First-principles data

| compound | symmetry | theory | volume [Å³ per atom] |
|---|---|---|---|
| SnF3 | Fm-3m | HSE06 | 20.9 |
| orthorhombic Sc₂Se₂Te | Immm | MACE-MPA-0 (machine-learned potential) | 27.3 |
| Cu12Al3Ge | Im-3m | PET-OMAD-S (machine-learned potential) | 12.0 |
| monoclinic Sc₂TeSeCl₂ | C2/c | PET-MAD-S 1.6+D3(BJ) (machine-learned potential) | 26.7 |